Calculated properties

With SevenNet-0+D3(BJ) (machine-learned potential), we obtain for CsSnI2Br perovskite in P4/mmm, tetragonal (chemically ordered, Pmmm) a total energy with respect to the P4/mmm-ordered phase of 0.000 meV atom⁻¹.

Calculations on cubic Ni-Ir compound NiIr in Fd-3m, cubic with PBE (remark: doubtful) yield a total energy with respect to the P4/mmm-ordered phase of -5.325 meV atom⁻¹.